First-principles data

Task: estimate the GFN1-xTB (tight binding) result for a neutral Ti vacancy (V_Ti) (site 2 of 2) in monoclinic Mo2NbS10Ti2 in #8 (30-atom cell) (remark: doubtful: the cell, or its vacuum, may be too small for this result).
Answer: near-Fermi-level density of states (DOS, window half-width ≈ 0.4 eV) 0.630 states/eV per atom

Q: What does HSEsol give for the (10-11) facet of rhombohedral Co6NbTa6 in #166 (4.2 Å film)?
A: The net spin moment is 0.42 μB/atom.

Task: estimate the DFT (PBEsol) result for the (100) facet of orthorhombic B2CLu in #55 (13.3 Å film).
Answer: specific surface energy 2.89 J/m²

Q: What does AM05+U give for monoclinic F5MnSc in #15?
A: The highest spin moment of any atom is 4.712 μB.

Q: What does DFT-LDA give for the (100) surface of LiFeN in Pmn21 (7.1 Å film)?
A: The net spin moment is 0.21 μB/atom.

Task: estimate the DFT-LDA result for the (010) surface of NaCa3Bi2H in Immm (9.4 Å film).
Answer: calculated electronic band gap 0.58 eV

Task: estimate the DFT-LDA result for rhombohedral C5Hf2WZr2 in #160.
Answer: near-Fermi-level density of states (DOS, window half-width ≈ 0.4 eV) 0.233 states/eV per atom

Task: estimate the HSE06 hybrid DFT result for Lu substituting for Hf (Lu_Hf) in cotunnite HfO2 in #62 (1 in 8).
Answer: calculated widest DOS gap near the Fermi level E_F 4.808 eV and calculated HOMO-LUMO gap 0.000 eV
Measurements on undoped HfO2 (phase not stated) find a band gap of 6.0 eV.

Task: estimate the r²SCAN+rVV10 result for Ge substituting for As (site 2 of 3) in Ga7P4As3 in Cm (1 in 9).
Answer: substitution energy 1.48 eV

Task: estimate the MACE-MPA-0 (machine-learned potential) result for a neutral Ni vacancy (V_Ni) (next to 10 Ni) in monoclinic HfNi11P in #12 (26-atom cell, from the pure elements).
Answer: energy of formation 1.17 eV

Q: What does HSE06 hybrid DFT give for a (001)-cut slab of Bi4Pt2Rh (about 12 Å thick (on the ordered crystal's own axes), with As for the outermost Bi)?
A: The calculated electronic band gap is 0.00 eV.

Q: What does r2SCAN meta-GGA give for a neutral Ag vacancy (V_Ag) (9-fold site) in triclinic Ag4Al7Ca3 in #2 (28-atom cell)?
A: The near-Fermi-level density of states (DOS, window half-width ≈ 0.4 eV) is 0.348 states/eV per atom.